Calculated properties

DFT (r2SCAN) predicts that the (116) tetragonal CuIn2AsTe2 surface in #119 has a surface energy σ of 0.42 J/m². DFT (r2SCAN) predicts that the (10-11) hexagonal HfCrB4 surface in #191 has a surface energy σ of 3.15 J/m². r²SCAN+rVV10 gives the (411) tetragonal Pd8Ge surface in #139 a surface energy σ of 1.86 J/m². DFT (r2SCAN) predicts that the (210) cubic OsGe surface in #198 has a surface energy σ of 1.80 J/m². DFT (r2SCAN) predicts that the (102) tetragonal Y5Cu2Bi surface in #140 has a surface energy σ of 1.08 J/m². r²SCAN+rVV10 predicts that the (100) surface of FeAsS in P21/c (no spin) has a surface energy σ of 1.44 J/m². DFT (r2SCAN) gives the (10-2) surface of MgP4 in P21/c a surface energy σ of 0.90 J/m². DFT (r2SCAN) gives the (001) tetragonal Cd4TeSeS2 surface in #121 a surface energy σ of 0.48 J/m².